| Formula | Symmetry | System | Functional | Remark | Result |
|---|---|---|---|---|---|
| hydroxylated anatase TiO2(001), with 4.7 terminal OH per nm² | - | intact adsorbed trimethyl(pyrrolidino)silane, coverage 0.78 per nm² | r²SCAN on r²SCAN+rVV10 geometries | the real surface's full reconstruction is left out; at best metastable, as a reacted form is lower | shift of the vacuum level by the adsorbate (relative to the adsorbate-free surface) -0.71 eV |
| w-AlN | - | Si–S defect pair (Si_Al–S_N), charge +1, Cs symmetry, atom: the defect's Si, with 3 N and 1 S as neighbours | RPBE at r²SCAN's lattice | - | single-atom (Einstein) wavenumber (stiffest axis, with all other atoms held) 548 cm-1 |
| monoclinic ZrO₂ | P2₁/c, #14 | Sc–C defect pair (Sc_Zr–C_O), charge 0, spin 1/2, on the O site with 3 Zr at a mean 2.09 Å, about C1 symmetry, nucleus: Sc with 6 O at 2.07 to 2.26 Å and 1 C at 2.30 Å, part of the defect, 2.3 Å from the atom with the most spin | DD-PBE0 on HSE06 geometries | transition-metal guests' couplings missed their lab check; this charge is never the stable one | isotropic ⁴⁵Sc hyperfine coupling a 1.22 MHz; axial ⁴⁵Sc hyperfine coupling b (A∥ = a + 2b) 8.05 MHz |
| Ge(100)-(2×1) with every dimer capped by one OH and one H, the OH groups aligned on one side of the row | - | surface O atom (bonded to H and Ge, and to Mg of the adsorbate; 0.1 Å below the adsorbate-free surface's top heavy atom) beside the adsorbed product of the step O-H* + MgCp2 → O-Mg(C5H5)* + CpH, θ = 0.78 nm⁻² | PBEsol ΔSCF on r²SCAN+rVV10 geometries | its lab check passed, but had no case like this; the product may have lower forms | core-level O 1s binding energy (from the vacuum level of the adsorbate-free surface, calibrated to one measured line) 536.98 eV |
| gaseous In(NCO) | - | name: (isocyanato)indium | G0W0@ωB97X-D3(BJ)//ωB97X-D3(BJ) | - | binding energy of occupied level 1 (counted from the highest, with levels of like energy grouped) 9.7 eV |
| amorphous In-Ga oxide (In:Ga = 1:2) | - | O atom (bonded to 2 In and 1 Ga; 2.51 Å from the defect) at interstitial H (charge +1; as a hydroxyl; nearest metals Ga at 2.3 Å, In at 2.6 Å, In at 2.6 Å, Ga at 2.7 Å and Ga at 2.7 Å) | HSE06 on r²SCAN geometries | such values missed their lab check; a learned potential made the glass | quadrupole coupling C_Q of ¹⁷O 5.60 MHz |
| the reaction (CH3)2NNH2* → CH3N(CH2)NH2* + H* on Ru(0001) precovered with 1.3 dmbd per nm² | - | 1.59 nm² cell, dmbd: 2,3-dimethylbutadiene | harmonic transition-state theory on r²SCAN+rVV10//rev-vdW-DF2 | the same calculation in rev-vdW-DF2 missed its lab check on clean surfaces' barriers; any barrier to entering the layer is left out; may be too fast, as any rise to the separated fragments isn't counted | log10 of the reaction probability per collision from the gas (300 °C, if the layer doesn't block it) 0.0 |
| Si-I | - | Cu–Ge defect pair (Cuᵢ–Ge_Si), charge 0, spin 1/2, about C2v symmetry, nucleus: Cu with 9 Si at 2.42 to 2.76 Å and 1 Ge at 2.79 Å, part of the defect and with the most spin | DFT-HSE06 | transition-metal guests' couplings missed their lab check; probably depends on the cell's size | principal ⁶³Cu hyperfine value (smallest in size) 1416 MHz; principal ⁶³Cu hyperfine value (middle in size) 1417 MHz; principal ⁶³Cu hyperfine value (largest in size) 1418 MHz; core-polarization part of the isotropic ⁶³Cu hyperfine coupling 9.50 MHz |